## In₂LuO₆Y (I-42m)
DFT (PBE) results
E_f: -2.22 eV atom⁻¹

## K2PbHfO4 (P-3m1)
DFT (r2SCAN) results
E_f: -1.66 eV atom⁻¹